At the optB86b-vdW on r2SCAN geometries level, Cu diffusion via vacancies in RhAl (Pm-3m) (on Rh's site, paired with a vacancy of Rh) (remark: not checked against measurements; an upper bound; activation energies built on it missed their lab check) shows an Em (3D) of 3.28 eV and a highest saddle-point energy for solute jumps, relative to the most stable solute–vacancy pair of 2.19 eV.